{"compound": "monoclinic HfO2", "system": "molybdenum replacing hafnium, net spin 1 μB at charge +1 and 2 μB at charge 0", "method": "DD-r2SCAN", "remark": "such values missed their lab check", "relaxation energy in charge state +1, from the equilibrium geometry of charge state 0 [eV]": 1.01, "Huang–Rhys S of the final charge state +1 after a vertical transition at the geometry of charge state 0": 20, "effective phonon energy at charge +1, +1/0 configuration coordinate [meV]": 43, "relaxation energy in charge state 0, from the equilibrium geometry of charge state +1 [eV]": 1.09, "Huang–Rhys S of the final charge state 0 after a vertical transition at the geometry of charge state +1": 22, "effective phonon energy at charge 0, +1/0 configuration coordinate [meV]": 43}